According to r²SCAN+rVV10//rev-vdW-DF2, atomic F on Al–Rh-terminated RhAl(110) in the presence of 5.9 adsorbed Al(CH₃) per nm² (supercell area of 1.01 nm²) (remark: the same calculation in rev-vdW-DF2 missed its lab check on clean surfaces; the surface itself rearranges) has an adsorbate binding energy (negative = attractive) of -4.91 eV and a change in adsorbate binding energy from the clean surface (positive = weakened, negative = strengthened) of -0.36 eV. At the optB88-vdW//rev-vdW-DF2 level, CHOH adsorbed on Mo(321) precovered with 2.7 CH2CHCH2 per nm² (1.11 nm² cell) (remark: the same calculation in rev-vdW-DF2 missed its lab check on clean surfaces) shows a reaction energy to form it from the gases CH₄, H₂O and H₂ of 1.04 eV and a change in adsorbate binding energy from the clean surface (positive = weakened, negative = strengthened) of 0.11 eV. At the ωB97M-V without VV10//ωB97X-D3(BJ) level, gaseous As(NEt2)2(OH) (name: bis(diethylamino)(hydroxy)arsine) shows a dipole moment of 1.93 D. According to PBEsol on r²SCAN+rVV10 geometries, a monoclinic P21/c ZrO₂ (001) film sandwiched between short-circuited Ir(110) electrodes (single-domain abrupt model, 8 cation planes, clamped to the polar phase's lattice, twofold axis a along the polar phase's long axis, fcc Ir strained to the film) (remark: not checked against measurements) has a ΔE vs. the same capacitor with a polar film of -43 meV per formula unit and an energy relative to the polar capacitor attributable to the two interfaces plus the field of 0.03 J m-2.